Calculated properties

SevenNet-l3i5 (machine-learned potential) run on monoclinic GeSi2O6 (space group #5), point defect V_O[0] (site 1 of 3), 36-atom cell, from the pure elements finished: formation energy = 4.27 eV
PBEsol+D3 run on monoclinic GaAl3PSb2As (space group #6) (remark: doubtful: it includes the strain energy of another functional's geometry) finished: energy of mixing from GaAl3PAs3 and GaAl3PSb3 in the Pm structure = 2.354 meV/atom